## Cu₃MnInSnO₆ (C2), start: HSE06
spin-polarised G₀W₀@HSE06 results
margin from the conduction edge up to the lowest empty d level by G0W0 from HSE06: 3.39 eV

## MgFeVO₄ (Imma), start: HSE06
spin-polarised G₀W₀@HSE06 results
margin from the conduction edge up to the lowest empty d level by G0W0 from HSE06: 0.00 eV

## Ni₆CrO₈ (Fm-3m), start: HSE06
spin-polarised G₀W₀@HSE06 results
margin from the conduction edge up to the lowest empty d level by G0W0 from HSE06: 0.00 eV

## calcite-type VBO₃, start: HSE06
spin-polarised G₀W₀@HSE06 results
margin from the conduction edge up to the lowest empty d level by G0W0 from HSE06: 0.00 eV

## Fe3O4 (Imma), start: HSE06
spin-polarised G₀W₀@HSE06 results
margin from the conduction edge up to the lowest empty d level by G0W0 from HSE06: 0.00 eV

## Mg₃Ni₃Fe₂O₉ (P31m), start: HSE06
spin-polarised G₀W₀@HSE06 results
margin from the conduction edge up to the lowest empty d level by G0W0 from HSE06: 0.00 eV

## Cu₃InO₆ (Cmmm)
spin-polarised G₀W₀@HSE06 results
margin from the conduction edge up to the lowest empty d level by G0W0 from HSE06: 0.00 eV

## HgNi₃O₄ (P-3m1), start: HSE06
spin-polarised G₀W₀@HSE06 results
margin from the conduction edge up to the lowest empty d level by G0W0 from HSE06: 3.44 eV

## Ge₂TcO₆ (P-31m), start: HSE06
spin-polarised G₀W₀@HSE06 results
margin from the conduction edge up to the lowest empty d level by G0W0 from HSE06: 0.00 eV

## Ni₃BBrO₈ (R-3m), start: HSE06
spin-polarised G₀W₀@HSE06 results
margin from the conduction edge up to the lowest empty d level by G0W0 from HSE06: 1.70 eV

## Fe₂GaVO₆ (R3), start: HSE06
spin-polarised G₀W₀@HSE06 results
margin from the conduction edge up to the lowest empty d level by G0W0 from HSE06: 0.00 eV

## Cu₃CdMnAsO₆ (C2), start: HSE06
spin-polarised G₀W₀@HSE06 results
margin from the conduction edge up to the lowest empty d level by G0W0 from HSE06: 3.60 eV

## Fe₃Mo₅O₁₂ (P1), start: HSE06
spin-polarised G₀W₀@HSE06 results
margin from the conduction edge up to the lowest empty d level by G0W0 from HSE06: 0.00 eV

## Fe₃MoO₆ (R3)
spin-polarised G₀W₀@HSE06 results
margin from the conduction edge up to the lowest empty d level by G0W0 from HSE06: 0.00 eV

## VSb2O6 (P-31m), start: HSE06
spin-polarised G₀W₀@HSE06 results
margin from the conduction edge up to the lowest empty d level by G0W0 from HSE06: 3.85 eV

## Cu₂NiHfO₆ (R3), start: HSE06
spin-polarised G₀W₀@HSE06 results
margin from the conduction edge up to the lowest empty d level by G0W0 from HSE06: 0.00 eV

## HgNi₃SbO₈ (R-3m), start: HSE06
spin-polarised G₀W₀@HSE06 results
margin from the conduction edge up to the lowest empty d level by G0W0 from HSE06: 0.00 eV

## FeMo₃O₆ (R3), start: HSE06
spin-polarised G₀W₀@HSE06 results
margin from the conduction edge up to the lowest empty d level by G0W0 from HSE06: 0.00 eV

## monoclinic YNiO₃ perovskite, start: HSE06
spin-polarised G₀W₀@HSE06 results
margin from the conduction edge up to the lowest empty d level by G0W0 from HSE06: 0.00 eV

## FeMoO₃ (R-3), start: HSE06
spin-polarised G₀W₀@HSE06 results
margin from the conduction edge up to the lowest empty d level by G0W0 from HSE06: 0.00 eV

## Cu₂ZnMnIn₂O₆ (Pm)
spin-polarised G₀W₀@HSE06 results
margin from the conduction edge up to the lowest empty d level by G0W0 from HSE06: 4.39 eV

## ZnGaMoO₄ (R3m), start: HSE06
spin-polarised G₀W₀@HSE06 results
margin from the conduction edge up to the lowest empty d level by G0W0 from HSE06: 1.81 eV